Simulation summary

S2 Se2 V1 W1 (P3m1) / r²SCAN+rVV10 / DOS within ~0.2 eV of EF 0.551 states/eV per atom
CsCl-type AgCd, (001) in-plane biaxial strain of +2.25%, no out-of-plane cell relaxation / SCAN / DOS within ~0.2 eV of EF 0.254 states/eV per atom / ⟨vF⟩ 15.56 10⁵ m/s / energy relative to the unstrained structure 9.019 meV atom⁻¹ / avg. in-plane stress (+ = tension) 3.758 GPa
Ca2 O4 Re1 (I4/mmm) / r²SCAN+rVV10 / DOS within ~0.2 eV of EF 0.262 states/eV per atom
Ga2STe2 (R-3m), on the lattice of Sb2STe2 / r²SCAN+rVV10 / DOS within ~0.2 eV of EF 0.428 states/eV per atom
Sc2NiGa (P4/mmm) / DFT (PBEsol) / DOS within ~0.2 eV of EF 0.603 states/eV per atom / ⟨vF⟩ 3.719 10⁵ m/s
S (Pm-3m) / hybrid DFT (HSE06) / DOS within ~0.2 eV of EF 0.382 states/eV per atom
Pt1 Rh1 Si2 Sr2 (P-4m2) / vdW-DF3-opt2 / DOS within ~0.2 eV of EF 0.398 states/eV per atom
Bi3 Mn1 Rh1 (Cmmm) / DFT (PBEsol) (remark: doubtful: it relaxed to a cell whose proportions differ from the given one's by over 8%) / DOS within ~0.2 eV of EF 0.543 states/eV per atom / near-EF spin polarization -7.38 % / highest spin moment of any atom 3.734 μB
Au1 Co2 Lu2 Mg3 Y1 (Amm2) / DFT (r2SCAN) / DOS within ~0.2 eV of EF 0.741 states/eV per atom
YPd2In3 (P6/mmm) / r²SCAN+D3(BJ) / DOS within ~0.2 eV of EF 0.387 states/eV per atom
Au4 Cu3 In1 (I4/mmm), uniaxial strain ε = +2.4% along [100] / v2-sregTM / DOS within ~0.2 eV of EF 0.322 states/eV per atom
Mo1 Pt1 (Pmma), biaxial ε∥ = +1.5%, (001) plane / mBEEF / DOS within ~0.2 eV of EF 0.682 states/eV per atom / ⟨vF⟩ 3.833 10⁵ m/s / energy relative to the unstrained structure 12.54 meV atom⁻¹ / avg. in-plane stress (+ = tension) 8.949 GPa
Ag1 La2 Mg4 Pt1 (Amm2) / WC / DOS within ~0.2 eV of EF 0.589 states/eV per atom
Fe3PtNi4 (C2/m), -4.5% biaxial strain in the (010) plane, other dimensions held / DFT (PBEsol) / DOS within ~0.2 eV of EF 0.847 states/eV per atom / near-EF spin polarization -38.02 % / highest spin moment of any atom 2.588 μB / energy relative to the unstrained structure 80.05 meV atom⁻¹ / avg. in-plane stress (+ = tension) -27.94 GPa
Ga3 Nb4 (P6/mmm), +1% axial strain along [1-100] at fixed cross-section / DFT (PBEsol) / DOS within ~0.2 eV of EF 0.848 states/eV per atom / energy relative to the unstrained structure 1.043 meV atom⁻¹ / stress along the uniaxial loading direction (positive for tension) 2.616 GPa
Ag1 Au3 Sn3 (Cm), biaxial ε∥ = +1%, (100) plane / DFT (PBEsol) / DOS within ~0.2 eV of EF 0.364 states/eV per atom / energy relative to the unstrained structure 1.166 meV atom⁻¹ / avg. in-plane stress (+ = tension) 0.874 GPa
Cu1 Nb2 (P6_3/mmc) / hybrid DFT (HSE06) / DOS within ~0.2 eV of EF 0.641 states/eV per atom
Ta3Zr2CN4 (P3m1), on the lattice of Ta3Nb2CN4 / rVV10 / DOS within ~0.2 eV of EF 0.512 states/eV per atom
Zr2TiS2Se4 (P3m1) / DFT (LDA) / DOS within ~0.2 eV of EF 0.179 states/eV per atom
Hf1 Mg1 Zn1 (P4/nmm) / DFT (PBEsol) / DOS within ~0.2 eV of EF 0.598 states/eV per atom
MgSnBi2 (P4/mmm) / rSCAN / DOS within ~0.2 eV of EF 0.475 states/eV per atom / ⟨vF⟩ 8.894 10⁵ m/s
La2PdNiBi2 (P-6m2) / AM05 / DOS within ~0.2 eV of EF 0.498 states/eV per atom
BaMg2AgSi (I4mm), +2% biaxial strain in the (001) plane / DFT (PBEsol) (remark: doubtful: the average over energy may be far from the value at the Fermi level itself, and can even change the other way) / DOS within ~0.2 eV of EF 0.445 states/eV per atom
C1 Ge2 Sn3 (Imm2), at a pressure of 6 GPa / optB88-vdW / DOS within ~0.2 eV of EF 0.082 states/eV per atom
Au1 Ga1 Zn2 (P4/mmm) / hybrid DFT (HSE06) / DOS within ~0.2 eV of EF 0.205 states/eV per atom / ⟨vF⟩ 12.64 10⁵ m/s
A15 V3Au (Pm-3n) / HSEsol / DOS within ~0.2 eV of EF 0.623 states/eV per atom
Ni3 Ti1 (Pmmn) / DFT (LDA) (remark: doubtful: the average over energy may be far from the value at the Fermi level itself, and can even change the other way) / DOS within ~0.2 eV of EF 0.502 states/eV per atom
USb (Fm-3m) / PBEsol+SOC / DOS within ~0.2 eV of EF 3.256 states/eV per atom / highest spin moment of any atom 1.941 μB / magnitude of the largest atomic orbital magnetic moment 3.126 μB; vs lab value: ordered moment = 2.8 μB (NaCl type, for U)
Ta3PdPt2 (P4/mmm) / DFT (PBEsol) / DOS within ~0.2 eV of EF 0.637 states/eV per atom / Voigt–Reuss–Hill shear modulus 115.2 GPa / Hill Young's modulus EH 300.7 GPa / C11 466.5 GPa / C12 119.6 GPa / C13 177.4 GPa
S1 Se3 Sn1 Zr1 (Cm), biaxial ε∥ = -0.8%, (100) plane / r²SCAN+D3(BJ) / DOS within ~0.2 eV of EF 0.137 states/eV per atom / energy relative to the unstrained structure 1.207 meV atom⁻¹ / avg. in-plane stress (+ = tension) -0.999 GPa
LiTiPt2 (P4/mmm) / TM / DOS within ~0.2 eV of EF 0.529 states/eV per atom / ⟨vF⟩ 4.332 10⁵ m/s
Ta3 V4 (I4/mmm) / hybrid DFT (HSE06) / DOS within ~0.2 eV of EF 1.125 states/eV per atom